Computed values

Formula, Symmetry, System, Method, Remark, E_f [eV]
Sc3CoAg2, "Cmmm, No. 65", "neutral Ag monovacancy (V_Ag) (next to 6 Ag and 8 Sc), 36-atom host supercell, chemical potentials taken from the elemental phases", PET-OMat-S (machine-learned potential), -, 1.4
Ti5Se8, "C2/m, No. 12", "neutral Se monovacancy (V_Se) (site 1 of 3), 26-atom simulation cell, Se-rich chemical potentials", HSE06 hybrid DFT, doubtful: it includes the strain energy of another functional's geometry, 3.2
SrLaAuGe, F-43m, "neutral La vacancy, 32-atom cell, from the pure elements", HSE06 hybrid DFT, doubtful: it includes the strain energy of another functional's geometry, 2.9
CuI2O6, P21/m, "neutral O vacancy (site 3 of 4), 36-atom cell, from the pure elements", MACE-MPA-0 (machine-learned potential), doubtful: it includes the strain energy of another functional's geometry, 1.7
MoBiF6, R-3, "neutral Mo-on-Bi antisite, 32-atom cell, from the pure elements", DFT-LDA, doubtful: it includes the strain energy of another functional's geometry, 0.8
ordered In0.4Al0.6As, "Cm, No. 8", "neutral In-on-Al antisite (In_Al) (site 3 of 3), 30-atom host supercell, chemical potentials taken from the elemental phases", r2SCAN meta-GGA, -, 0.5
AgCu6, "R-3, No. 148", "neutral Cu-on-Ag antisite (Cu_Ag), 28-atom simulation cell, Cu-rich chemical potentials", MACE-MPA-0 (machine-learned potential), -, 0.1
Li3BaNb4O12, Im-3, "neutral O vacancy, 40-atom cell, from the pure elements", MACE-MPA-0 (machine-learned potential), -, 5.9
Ga3Al2PAs4, "P1, No. 1", "neutral As monovacancy (V_As) (site 1 of 4), 30-atom host supercell, chemical potentials taken from the elemental phases", r2SCAN meta-GGA, -, 4.3
Pb2CdSe2Te, P-3m1, "neutral Te-on-Pb antisite, 24-atom cell, from the pure elements", BEEF-vdW, -, 1.5
Hf2TiTe6, -, "neutral Hf monovacancy (V_Hf) in a sheet, 27-atom host supercell, chemical potentials taken from the elemental phases", BLYP, doubtful: it includes the strain energy of another functional's geometry, 4.0
SrLaCoH6, "F-43m, No. 216", "neutral Co monovacancy (V_Co), 36-atom host supercell, chemical potentials taken from the elemental phases", rev-vdW-DF2, doubtful: it includes the strain energy of another functional's geometry, 0.8
SrCa2Pt, "Pnma, No. 62", "neutral interstitial O atom (O_i), 32-atom host supercell, chemical potentials taken from the elemental phases", SevenNet-l3i5 (machine-learned potential), -, -5.2
ordered NbAs0.5P0.5, "P1, No. 1", "neutral P-on-Nb antisite (P_Nb) (site 1 of 4), 24-atom host supercell, chemical potentials taken from the elemental phases", PET-OMat-S+D3(BJ) (machine-learned potential), -, 3.2
CsKNa2Te2, "P4mm, No. 99", "neutral interstitial Ne atom (Ne_i), 24-atom host supercell, chemical potentials taken from the elemental phases", HSE06 hybrid DFT, doubtful: it includes the strain energy of another functional's geometry, 0.3
Sc4BiSb2, "I-42d, No. 122", "neutral interstitial H atom (H_i), 28-atom host supercell, chemical potentials taken from the elemental phases", PET-OMat-S (machine-learned potential), -, -0.2
Ba2Sr2Pd, "P4/mmm, No. 123", "neutral interstitial N atom (N_i), 30-atom host supercell, chemical potentials taken from the elemental phases", r2SCAN meta-GGA, -, -1.4
Pd13Tl9, "P-3m1, No. 164", "neutral Pd monovacancy (V_Pd) (site 4 of 4), 44-atom simulation cell, Tl-rich chemical potentials", DFT-LDA, doubtful: it includes the strain energy of another functional's geometry, 0.3
Sc2Mn3Al, "R-3m, No. 166", "neutral Mn monovacancy (V_Mn), 24-atom host supercell, chemical potentials taken from the elemental phases", HSE06 hybrid DFT, doubtful: it includes the strain energy of another functional's geometry, 0.5
InGaAlN3, "P3m1, No. 156", "neutral Al monovacancy (V_Al), 24-atom host supercell, chemical potentials taken from the elemental phases", MACE-MPA-0 (machine-learned potential), -, 8.5
ordered In0.125Ga0.875P, "Amm2, No. 38", "neutral P monovacancy (V_P) (site 3 of 4), 32-atom host supercell, chemical potentials taken from the elemental phases", GGA-PBEsol, -, 3.3
Mg3RhPd2Ga3, "P-62m, No. 189", "neutral Mg monovacancy (V_Mg), 27-atom host supercell, chemical potentials taken from the elemental phases", r2SCAN meta-GGA, -, 1.8
Hf2MoPd, Fm-3m, "neutral Pd vacancy, 32-atom cell, from the pure elements", GGA-PBEsol, -, 3.2
PdAu6Cu, "P4/mmm, No. 123", "neutral interstitial O atom (O_i), 32-atom host supercell, chemical potentials taken from the elemental phases", r²SCAN+rVV10, -, 1.1
Hf6CN5, "R-3, No. 148", "neutral C monovacancy (V_C), 48-atom host supercell, chemical potentials taken from the elemental phases", PET-OMAD-S (machine-learned potential), -, 1.4
CsKNiC4N4, "C2/c, No. 15", "neutral K monovacancy (V_K), 44-atom host supercell, chemical potentials taken from the elemental phases", GGA-PBEsol, -, 4.6
In8PAs3Sb4, Pm, "neutral As-on-In antisite (site 8 of 8), 32-atom cell, from the pure elements", r2SCAN meta-GGA, -, 1.8
CaZnSi2N4, "I-4, No. 82", "neutral Ca monovacancy (V_Ca), 40-atom host supercell, chemical potentials taken from the elemental phases", BLYP+D3, doubtful: it includes the strain energy of another functional's geometry, 6.8
ordered Hf0.75Zr0.25P, "P3m1, No. 156", "neutral P monovacancy (V_P) (site 2 of 4), 32-atom host supercell, chemical potentials taken from the elemental phases", r2SCAN meta-GGA, -, 4.1
ordered Ga0.125Al0.875As, "Amm2, No. 38", "neutral As monovacancy (V_As) (site 3 of 5), 64-atom host supercell, chemical potentials taken from the elemental phases", r²SCAN+D3(BJ), doubtful: it includes the strain energy of another functional's geometry, 4.9
Mg2Ir2Si, "P4/mbm, No. 127", "neutral Si monovacancy (V_Si), 40-atom host supercell, chemical potentials taken from the elemental phases", DFT-LDA, doubtful: it includes the strain energy of another functional's geometry, 2.6
Nb4AlC2As, P-6m2, "neutral Al interstitial, 32-atom cell, from the pure elements", rev-vdW-DF2, doubtful: it includes the strain energy of another functional's geometry, 1.0